{"formula": "ordered Mg₀.₅Zn₀.₅Se", "sg": "P4̄m2", "case": "Au-on-Zn substitution (Au_Zn), alloy with an ordered atomic arrangement", "xc": "DD-RSH-CAM", "remark": "this method missed its lab check", "most positive stable charge state [e]": 1, "q_min (lowest stable charge state) [e]": -1}
{"formula": "bare Ru(0001)", "case": "C atom (bonded to 2 H, N and C; C-N 1.47 Å, C-C 1.53 Å; one of 3 alike) of intact adsorbed Zr(NEtMe)4, coverage 0.63 per nm²", "xc": "r2SCAN+rVV10", "shortest C-H bond distance [Å]": 1.09, "longest C–H bond [Å]": 1.13, "height above the topmost non-hydrogen atom of the adsorbate-free surface [Å]": 2.6}
{"formula": "4H-carborundum", "case": "B–Mg defect pair (B_C–Mg_Si), 4H polytype, charge 0, spin 1/2, on the hexagonal site of Si and the quasi-cubic site of C, about C1 symmetry, nucleus: C with 3 Si at 1.86 Å and 1 Mg at 2.15 Å, with the most spin", "xc": "HSE06", "remark": "this charge is never the stable one", "¹³C Fermi contact term a [MHz]": 42.1, "axial component b of the carbon-13 hyperfine tensor (A∥ = a + 2b) [MHz]": 45.9, "spin density integrated over the atom's Voronoi cell [electrons]": 0.480, "s contribution to the site's PAW-sphere spin magnetisation [electrons]": 0.015, "integrated p spin density inside the atomic PAW sphere [electrons]": 0.259}
{"formula": "amorphous Ga-Zn-O with Ga:Zn = 5:1", "case": "O atom (neighbours Ga at 1.84 Å (which has 4 O), Ga at 1.86 Å (4 O), Zn at 1.99 Å (4 O)), sample 4, generated by quenching, no defect introduced, smeared by 1 eV, energy axis anchored to the peak position measured for ZnO", "xc": "LAK with a full core hole on r2SCAN geometries", "remark": "such values missed their lab check; a learned potential made the glass", "rising-edge energy at 0.25 Mb in the O K-edge absorption spectrum [eV]": 532.91, "centroid energy of the O K-edge absorption spectrum between 528 and 548 eV [eV]": 538.71, "O K-edge XAS peak position (1st of 3 peaks) [eV]": 535.0, "O K-edge photoabsorption peak location (no. 2 of 3) [eV]": 544.3, "hν at O K-edge XAS peak 3 of 3 [eV]": 546.9}
{"formula": "OH-terminated amorphous HfO₂ (6.7 OH nm⁻²)", "case": "band of the bend of OH bonded to two Hf (the 3rd highest in wavenumber of 4 such; one mode per cell) at the reacting site before the step O-H* + HfCl4 → O-HfCl3* + HCl, 1.2 nm² surface cell", "xc": "r2SCAN+rVV10", "remark": "not checked against measurements; one small patch, and a learned potential made the glass", "infrared band strength per cell for out-of-plane polarisation [km/mol]": 35}
{"formula": "wurtzite GaN co-doped with Mg (12.5% of cation sites) and W (4.17% of cation sites)", "case": "0 GPa, Ga₄₀Mg₆W₂N₄₈ quasirandom supercell, single configuration", "xc": "PBEsol", "remark": "not checked against measurements", "electromechanical coupling coefficient k_t² [%]": 2.5}
{"formula": "amorphous 1:4:1 indium-gallium-zinc oxide", "case": "In atom (bonded to 6 O at 2.12 to 2.34 Å), defect-free, melt-quenched sample 6", "xc": "r²SCAN", "remark": "such values missed their lab check, which had only other elements; a learned potential made the glass; the sign means little, as η is near 1", "¹¹⁵In NMR quadrupolar coupling parameter C_Q [MHz]": -109, "asymmetry η_Q of the quadrupole coupling tensor": 0.99}
{"formula": "polar orthorhombic ZrO₂ (S.G. 29, Pca21), 1.56% O site vacancies, uncompensated", "case": "(001) film at +2% biaxial strain (Zr₃₂O₆₃ cell), homogeneous reversal with exchange of polar and spacer layer roles", "xc": "r2SCAN+rVV10", "transition-state volume per cation [Å3]": 35.04, "theoretical band gap E_g (at the transition state) [eV]": 1.45}
{"formula": "transition state of the gas-phase abstraction Ru(dmbd)(CO)3 + O → Ru(CH3C(CH2)C(CH2)CH2)(CO)3 + OH", "case": "triplet path; dmbd: 2,3-dimethylbutadiene", "xc": "ωB97X-D3(BJ)", "length of the C-H bond being cleaved [Å]": 1.27, "C–H Mayer BO (bond being broken)": 0.60, "length of the developing oxygen–hydrogen bond [Å]": 1.23, "Mayer bond order between the bond-forming O and H atoms": 0.43}
{"formula": "ordered Hf₀.₅Zr₀.₅O₂", "sg": "Pc", "case": "Mg–vacancy defect pair (Mg_Hf–V_O), O position, neighbour shell 2 Hf + 1 Zr averaging 2.11 Å, spin moment 1 μB at q = -1, 0 μB at q = -2, metastable at q = -2", "xc": "HISS", "remark": "such barriers missed their lab check, and real ones can be far lower", "classical activation energy for electron capture at charge -1, from the CC diagram [eV]": 0.00, "non-radiative electron-capture barrier by Marcus theory, starting from charge state -1 [eV]": 0.00}
{"formula": "reaction RhF6* + H* → RhF5* + HF* on Si-terminated MnP-type RhSi(011) (axes b < a < c) precovered with 12.6 H per nm²", "case": "supercell area of 1.58 nm²", "xc": "harmonic transition-state theory on optB88-vdW//rev-vdW-DF2", "remark": "the same calculation in rev-vdW-DF2 missed its lab check on clean surfaces' barriers; it may split as it lands; the layer rearranges into a higher form than its reference, and a lower one may exist; only an estimate, as no saddle converged; may be too fast, as any rise to the separated fragments isn't counted", "log10 of the forward rate constant in s⁻¹ at 200 °C, per site at unit coverages": -0.7, "log10 of the forward rate constant in s⁻¹ at 300 °C, per site at unit coverages": 1.8, "log10 of the forward rate constant in s⁻¹ at 400 °C, per site at unit coverages": 3.5}
{"formula": "Al(C₂H₅)₃F(ads) → Al(C₂H₅)₂F(ads) + C₂H₅(ads) on Al-terminated ZrAl3-type ZrAl₃(110)", "xc": "optB88-vdW//rev-vdW-DF2", "remark": "this method puts whole depositions too far uphill", "reaction energy relative to isolated adsorbed species, without coadsorbate interactions [eV]": -0.28}